Simulation summary

According to PBEsol, ordered Ge0.4Si0.6 [R-3m] has a lattice parameter along the a axis of 3.903 Å, a cell length c of 47.81 Å, a D_calc of 3.624 g/cm^3 and a mean nearest-neighbour distance of 2.382 Å.